crystal; system; method; remark; initial-state In 1s binding-energy shift (relative to its element's mean in the defect-free film) [eV]; initial-state In 1s binding-energy shift (relative to the same atom without the defect) [eV]
a-InZnO (In:Zn = 5:1); "In atom (bonded to 5 O; 3.31 Å from the defect) at an O vacancy holding two H (charge 0; as two H on metals; the missing O was bonded to 2 In and 1 Zn; nearest metals Zn at 1.9 Å, In at 2.2 Å, In at 2.4 Å, Zn at 3.2 Å and In at 3.4 Å)"; r2SCAN; "not checked against measurements; a learned potential made the glass; the structure isn't a minimum in HSE06; with the core hole its sign may differ"; 0.24; 0.12
amorphous In2O3 (a-In2O3); "In atom (bonded to 6 O; 3.81 Å from the defect) at an O vacancy holding one H (charge +1; as H on metal; the missing O was bonded to 4 In; nearest metals In at 2.0 Å, In at 2.4 Å, In at 2.5 Å, In at 2.6 Å and In at 3.4 Å)"; r2SCAN; "not checked against measurements; a learned potential made the glass; without the cell's charged background, about 0.2 eV higher per unit of positive charge; with the core hole its sign may differ"; 0.16; 0.09
a-InGaO (In:Ga = 1:5); "In atom (bonded to 5 O; 2.72 Å from the defect) at an O vacancy holding two H (charge +2; as one H on metal and a hydroxyl; the missing O was bonded to 3 Ga; nearest metals Ga at 1.9 Å, Ga at 2.2 Å, Ga at 2.3 Å, In at 3.5 Å and Ga at 3.7 Å)"; r2SCAN; "not checked against measurements; a learned potential made the glass; without the cell's charged background, about 0.2 eV higher per unit of positive charge; with the core hole its sign may differ"; -0.08; 0.52
a-InGaZnO4 (cooling rate 3 K/ps); "In atom (with a share of the trapped electrons; neighbours O at 2.12, 2.22, 2.27 and 2.33 Å; nearest metal In at 2.86 Å; 1.78 Å from the defect) at an O vacancy holding one H (charge -1; as H on metal; the missing O was bonded to 2 In and 1 Zn; nearest metals In at 1.8 Å, In at 1.9 Å, Zn at 2.2 Å, Ga at 3.3 Å and Zn at 3.5 Å)"; r2SCAN; "not checked against measurements; a learned potential made the glass; it may ionize in a larger cell; metals trap two of the electrons, and in HSE06 such forms are almost never as stable as charge +1; without the cell's charged background, about 0.2 eV higher per unit of positive charge; with the core hole its sign may differ"; 0.14; 0.15
a-InGaO (In:Ga = 1:1); "In atom (bonded to 6 O; to 5 O without the defect; 3.73 Å from the defect) at interstitial H (charge -1; as a hydroxyl; nearest metals Ga at 2.6 Å, In at 2.6 Å, In at 2.6 Å, Ga at 3.1 Å and In at 3.2 Å)"; r2SCAN; "not checked against measurements; a learned potential made the glass; it may ionize in a larger cell; metals trap two of the electrons, and in HSE06 such forms are almost never as stable as charge +1; includes a lasting rearrangement of the glass; without the cell's charged background, about 0.2 eV higher per unit of positive charge; with the core hole its sign may differ"; 0.32; -0.08
a-InZnO (In:Zn = 1:2); "In atom (bonded to 5 O; 3.67 Å from the defect) at interstitial H (charge +1; as a hydroxyl; nearest metals Zn at 2.2 Å, In at 2.5 Å, In at 2.7 Å, Zn at 2.8 Å and Zn at 2.9 Å)"; r2SCAN; "not checked against measurements; a learned potential made the glass; without the cell's charged background, about 0.2 eV higher per unit of positive charge; with the core hole its sign may differ"; 0.17; -0.10
a-InGaO (In:Ga = 2:1); "In atom (bonded to 4 O; 2.97 Å from the defect) at an O vacancy (charge +2; the missing O was bonded to 4 In; nearest metals In at 2.3 Å, In at 2.4 Å, In at 2.5 Å, In at 2.8 Å and In at 3.0 Å)"; r2SCAN; "not checked against measurements; a learned potential made the glass; without the cell's charged background, about 0.2 eV higher per unit of positive charge; with the core hole its sign may differ"; 1.00; 0.22
a-InGaZnO (In:Ga:Zn = 3:1:1); "In atom (bonded to 6 O; to 5 O without the defect; 2.64 Å from the defect) at interstitial H (charge +1; as a hydroxyl; nearest metals Zn at 2.3 Å, In at 2.6 Å, In at 2.6 Å, In at 2.6 Å and In at 3.0 Å)"; r2SCAN; "not checked against measurements; a learned potential made the glass; the structure isn't a minimum in HSE06; includes a lasting rearrangement of the glass; without the cell's charged background, about 0.2 eV higher per unit of positive charge; with the core hole its sign may differ"; -0.12; -0.50
a-InGaZnO (In:Ga:Zn = 2:3:1); "In atom (with a share of the trapped electrons; neighbours O at 2.12, 2.18, 2.21 and 2.23 Å; nearest metal Ga at 2.61 Å; 1.56 Å from the defect) at an O vacancy with one H 4.2 Å away (charge -1; as H on metal; the missing O was bonded to 2 In and 2 Ga; the metals nearest to the vacant site are In at 1.6 Å, Zn at 1.8 Å, Ga at 1.9 Å, Ga at 3.1 Å and Ga at 3.6 Å)"; r2SCAN; "not checked against measurements; a learned potential made the glass; it may ionize in a larger cell; metals trap two of the electrons, and in HSE06 such forms are almost never as stable as charge +1; without the cell's charged background, about 0.2 eV higher per unit of positive charge; with the core hole its sign may differ"; -0.17; -0.10
a-InZnO (In:Zn = 2:1); "In atom (bonded to 4 O and 2 H; to 5 O without the defect; 1.85 Å from the defect) at an O vacancy holding two H (charge 0; as two H on metals; the missing O was bonded to 3 In and 1 Zn; nearest metals In at 2.0 Å, In at 2.1 Å, In at 2.4 Å, Zn at 2.7 Å and In at 3.3 Å)"; r2SCAN; "not checked against measurements; a learned potential made the glass; with the core hole its sign may differ"; -0.30; 0.06
a-InGaZnO (In:Ga:Zn = 10:1:1); "In atom (bonded to 5 O; 3.53 Å from the defect) at an O vacancy (charge 0; the missing O was bonded to 2 In and 1 Ga; nearest metals Ga at 1.5 Å, In at 1.6 Å, In at 2.3 Å, In at 3.2 Å and In at 3.5 Å)"; r2SCAN; "not checked against measurements; a learned potential made the glass; with the core hole its sign may differ"; 0.05; 0.00
amorphous In-Ga-Zn oxide (In:Ga:Zn = 3:1:2); "In atom (bonded to 6 O; 3.50 Å from the defect) at an O vacancy holding one H (charge +1; as H on metal; the missing O was bonded to 3 In and 1 Ga; nearest metals Ga at 1.9 Å, In at 2.2 Å, In at 2.3 Å, In at 2.7 Å and Zn at 3.0 Å)"; r2SCAN; "not checked against measurements; a learned potential made the glass; without the cell's charged background, about 0.2 eV higher per unit of positive charge; with the core hole its sign may differ"; 0.12; 0.05